β-gallium(III) selenide (space group Cc, #9), In substitutional on Ga (site 2 of 2), substituted fraction x = 1/12 by DFT-r2SCAN → lattice parameter a 6.756 angstrom, unit-cell parameter b 11.89 angstrom, c 6.715 angstrom, avg. dopant–NN distance (4 neighbors) 2.598 angstrom, change in average atomic volume 1.685 %
GaN (gallium nitride), Au substitutional on Ga, dopant: Au, 5.56% by DFT-r2SCAN → lattice parameter a 3.206 angstrom, c 5.211 angstrom, avg. dopant–NN distance (4 neighbors) 2.174 angstrom, change in average atomic volume 1.958 %
Mn₂FeGa (space group P4/mmm, #123) by DFT-PBEsol → lattice parameter a 3.816 angstrom, c 3.181 angstrom
TlCuF₃ (space group I4/mcm, #140) by DFT-r2SCAN → lattice parameter a 6.023 angstrom, c 7.847 angstrom; vs lab value: a = 6.083, c = 7.866 Å (tetragonal distorted perovskite)
Hf₂MoPtSi₂ (space group Pmn2₁, #31), Zr substitutional on Hf (9-fold site), substituted fraction x = 1/8 by DFT-r2SCAN (remark: doubtful: the cells may differ in a second way, such as a distortion that only some of them made, so their differences needn't come from the stated change) → lattice parameter a 3.764 angstrom, unit-cell parameter b 6.711 angstrom, c 7.791 angstrom, avg. dopant–NN distance (9 neighbors) 2.903 angstrom
TiNb₂AlC₃ (space group R3m, #160), Ta substitutional on Nb (6-fold site), substituted fraction x = 1/8 by DFT-r2SCAN → lattice parameter a 3.128 angstrom, c 29.44 angstrom, avg. dopant–NN distance (6 neighbors) 2.226 angstrom, change in average atomic volume -0.084 %
CuFeCl₃Br (space group P1, #1), Ni substitutional on Fe, substituted fraction x = 1/4 by DFT-r2SCAN → lattice parameter a 5.485 angstrom, unit-cell parameter b 5.539 angstrom, c 6.421 angstrom, avg. dopant–NN distance (4 neighbors) 2.226 angstrom, change in average atomic volume -0.644 %
Cs₂CaMnF₆ (space group Fm3̄m, #225) by DFT-HSE06 → lattice parameter a 8.889 angstrom
Pt₂In₃ (space group P3̄m1, #164), Mg substitutional on In (6-fold site), substituted fraction x = 1/18 by DFT-r2SCAN → lattice parameter a 4.558 angstrom, c 5.560 angstrom, avg. dopant–NN distance (6 neighbors) 2.782 angstrom, change in average atomic volume -0.551 %
Co₄NiAg₃ (space group Pmm2, #25), Au substitutional on Ni, substituted fraction x = 1/4 by DFT-r2SCAN → lattice parameter a 2.641 angstrom, unit-cell parameter b 8.540 angstrom, c 4.888 angstrom, avg. dopant–NN distance (10 neighbors) 2.679 angstrom, change in average atomic volume 1.853 %
Zr₂Co₂Al (space group Immm, #71) by DFT-r2SCAN → lattice parameter a 4.028 angstrom, unit-cell parameter b 5.231 angstrom, c 7.518 angstrom
Pd₄Cu₅ (space group Immm, #71) by DFT-r2SCAN → lattice parameter a 2.733 angstrom, unit-cell parameter b 8.101 angstrom, c 10.65 angstrom
NiCu₂Sn₄ (space group R3̄m, #166) by DFT-r2SCAN → lattice parameter a 4.208 angstrom, c 26.61 angstrom
orthorhombic silicon disulfide, Pb substitutional on Si, dopant: Pb, 10% by HSE06+D3 → lattice parameter a 5.556 angstrom, unit-cell parameter b 10.20 angstrom, c 5.669 angstrom, avg. dopant–NN distance (4 neighbors) 2.478 angstrom, change in average atomic volume 2.321 %
Ba₃In₂WO₉ (space group P3̄m1, #164) by DFT-r2SCAN → lattice parameter a 5.891 angstrom, c 7.215 angstrom
LaAuAsH (space group P3m1) by DFT-PBEsol → lattice parameter a 4.337 angstrom, c 4.434 angstrom, crystallographic density Dx 9.465 g cm⁻³, nearest-neighbor distance averaged over all atoms 2.165 angstrom, separation of the closest pair of atoms 1.781 angstrom
rhombohedral perovskite BiAlO₃, Ga substitutional on Bi, substituted fraction x = 1/8 by DFT-r2SCAN → lattice parameter a 5.325 angstrom, c 13.25 angstrom, avg. dopant–NN distance (6 neighbors) 2.114 angstrom, change in average atomic volume -2.168 %
Ti₅Sn₃ (space group P6₃/mcm, #193), Y substitutional on Sn, substituted fraction x = 1/12 by DFT-r2SCAN → lattice parameter a 8.075 angstrom, c 5.421 angstrom, avg. dopant–NN distance (11 neighbors) 2.981 angstrom, change in average atomic volume 1.111 %
anatase (titanium dioxide), Pd substitutional on Ti, substituted fraction x = 1/10 by DFT-HSE06 → lattice parameter a 3.781 angstrom, c 9.518 angstrom, avg. dopant–NN distance (6 neighbors) 1.968 angstrom, change in average atomic volume 0.367 %
TiSe₅ (space group Cmcm, #63), Bi substitutional on Se (3-fold site), dopant: Bi, 3.33% by r²SCAN+D3(BJ) → lattice parameter a 3.546 angstrom, unit-cell parameter b 13.51 angstrom, c 12.21 angstrom, avg. dopant–NN distance (3 neighbors) 2.853 angstrom, change in average atomic volume 0.818 %
BaSr₃Sb₂O (space group I4mm, #107), N substitutional on O, substituted fraction x = 1/5 by DFT-r2SCAN → lattice parameter a 5.041 angstrom, c 17.76 angstrom, avg. dopant–NN distance (5 neighbors) 2.534 angstrom, change in average atomic volume 0.437 %
Sc₃SiSe₂ (space group Immm, #71) by DFT-r2SCAN → lattice parameter a 3.860 angstrom, unit-cell parameter b 5.443 angstrom, c 11.71 angstrom, crystallographic density Dx 4.332 g cm⁻³, nearest-neighbor distance averaged over all atoms 2.691 angstrom, separation of the closest pair of atoms 2.657 angstrom
scheelite-type strontium chromate, W substitutional on Cr, substituted fraction x = 1/4 by DFT-HSE06 → lattice parameter a 5.273 angstrom, c 12.28 angstrom, avg. dopant–NN distance (4 neighbors) 1.772 angstrom, change in average atomic volume 2.054 %
Hf₆CN (space group P3̄1c, #163), Zr substitutional on Hf, substituted fraction x = 1/24 by DFT-r2SCAN → lattice parameter a 5.610 angstrom, c 10.44 angstrom, avg. dopant–NN distance (2 neighbors) 2.283 angstrom, change in average atomic volume 0.217 %
Pd₈Ge (space group I4/mmm, #139) by DFT-r2SCAN → lattice parameter a 8.231 angstrom, c 3.936 angstrom
Ba₂V₃O₉ (space group P2₁, #4), Se substitutional on O (site 9 of 9), substituted fraction x = 1/18 by DFT-r2SCAN → lattice parameter a 8.712 angstrom, unit-cell parameter b 6.016 angstrom, c 9.593 angstrom, avg. dopant–NN distance (2 neighbors) 2.425 angstrom, change in average atomic volume 8.297 %
L11 PtCu (space group R3̄m, #166), Cd substitutional on Pt, dopant: Cd, 12.5% by DFT-r2SCAN → lattice parameter a 2.741 angstrom, c 12.77 angstrom, avg. dopant–NN distance (12 neighbors) 2.713 angstrom, change in average atomic volume 1.718 %
Hf₄S₂Se₅Te (space group Pm, #6) by r²SCAN+D3(BJ) → lattice parameter a 6.489 angstrom, unit-cell parameter b 3.756 angstrom, c 12.58 angstrom
Sr₂Pd₃P₃ (space group Immm, #71), Ba substitutional on Sr (next to 6 P and 8 Pd), substituted fraction x = 1/8 by DFT-r2SCAN → lattice parameter a 4.211 angstrom, unit-cell parameter b 4.268 angstrom, c 34.43 angstrom, avg. dopant–NN distance (14 neighbors) 3.285 angstrom, change in average atomic volume 1.054 %
MgFe₂Pd₉ (space group P4/mmm, #123), Ru substitutional on Fe, substituted fraction x = 1/8 by DFT-PBEsol → lattice parameter a 3.856 angstrom, c 11.56 angstrom, avg. dopant–NN distance (12 neighbors) 2.714 angstrom, change in average atomic volume 0.333 %
Nb₂V₃Al (space group P6₃/mmc, #194), Mn substitutional on Nb, substituted fraction x = 1/12 by DFT-r2SCAN → lattice parameter a 4.907 angstrom, c 8.696 angstrom, avg. dopant–NN distance (16 neighbors) 2.988 angstrom, change in average atomic volume -0.438 %
ZrTiN2 (space group P4mm), Mo substituting for Zr (site 4 of 4), 12.5% Mo by DFT-r2SCAN → lattice parameter a 3.125 angstrom, c 17.65 angstrom, avg. dopant–NN distance (6 neighbors) 2.259 angstrom, change in average atomic volume -1.420 %